Q: What does WC give for YLu₂Ni₃In₃ (Amm2) (remark: doubtful: it includes the strain energy of another functional's geometry)?
A: The ΔE_mix vs. P6̄2m YNiIn and P6̄2m LuNiIn is 1.662 meV per atom.